- gas-phase dissociation GaMe2(SMe)⁻ → GaMe(SMe) + CH3⁻: ωB97M-V//ωB97X-D3(BJ) (remark: not checked against measurements) ΔE of dissociation at 0 K 3.25 eV